DFT results

formula; symmetry; method; remark; formation energy [eV/atom]
tetragonal Nb2CrB2; P4/mbm; DFT (LDA); doubtful: it includes the strain energy of another functional's geometry; -0.66
monoclinic WCr2B3; C2/m; SevenNet-0 (machine-learned potential); -; -0.55
HfTa2MoC4; R3m; WC; doubtful: it includes the strain energy of another functional's geometry; -0.60
monoclinic BiSb6; C2/m; MACE-MPA-0 (machine-learned potential); -; 0.04